Calculated properties

DFT-PBEsol gives monoclinic Ru₄HfSrSi₄(010) surface (C2/m) (4.1 Å thick) a near-Fermi-level density of states (DOS, window half-width ≈ 0.2 eV) of 0.839 states/eV per atom. DFT-PBEsol gives beta-tin(110) surface (I4₁/amd) (10.5 Å thick) (remark: doubtful) a near-Fermi-level density of states (DOS, window half-width ≈ 0.2 eV) of 0.648 states/eV per atom. r²SCAN+SOC gives the (001) surface of Pd (Fm-3m) (5.8 Å film) a near-Fermi-level density of states (DOS, window half-width ≈ 0.2 eV) of 2.037 states/eV per atom. DFT-PBE gives anti-NiAs-type niobium nitride(11-20) surface (7.5 Å thick) a near-Fermi-level density of states (DOS, window half-width ≈ 0.2 eV) of 0.515 states/eV per atom. DFT-PBE gives trigonal Zr₂HfCN₂ (P-3m1) a near-Fermi-level density of states (DOS, window half-width ≈ 0.2 eV) of 0.282 states/eV per atom. DFT (r2SCAN) gives tetragonal NbTaC₂(110) surface (P4/mmm) (6.6 Å thick) (remark: doubtful) a near-Fermi-level density of states (DOS, window half-width ≈ 0.2 eV) of 0.370 states/eV per atom. DFT-PBE gives hexagonal CuNb(10-10) surface (P6₃/mmc) (13.8 Å thick) a near-Fermi-level density of states (DOS, window half-width ≈ 0.2 eV) of 0.701 states/eV per atom. DFT (r2SCAN) predicts that tetragonal niobium digermanide(001) surface (I4/mmm) (8.5 Å thick) has a near-Fermi-level density of states (DOS, window half-width ≈ 0.2 eV) of 0.356 states/eV per atom. DFT-PBE gives C54 titanium disilicide(001) surface (Fddd) (4.3 Å thick) a near-Fermi-level density of states (DOS, window half-width ≈ 0.2 eV) of 0.786 states/eV per atom. DFT (LDA) predicts that cubic Ru₂Mg₃(001) surface (P4₁32) (5.2 Å thick) has a near-Fermi-level density of states (DOS, window half-width ≈ 0.2 eV) of 0.556 states/eV per atom. PW91 predicts that trigonal PtPI (P3m1) has a near-Fermi-level density of states (DOS, window half-width ≈ 0.2 eV) of 0.421 states/eV per atom and an average v_F of 5.602 10⁵ m/s. RPBE gives orthorhombic NiZrGe₂ (Pmn2₁) a near-Fermi-level density of states (DOS, window half-width ≈ 0.2 eV) of 0.449 states/eV per atom.